revPBE gives a (10-10) slab of hexagonal GaN (11.2 Å film) (remark: doubtful: it includes the strain energy of another functional's geometry) a γ_surf of 1.5 J m-2.

DFT-r2SCAN predicts that the (11-20) surface of CdHgSTe in R3m (8.9 Å film) has a γ_surf of 0.2 J m-2.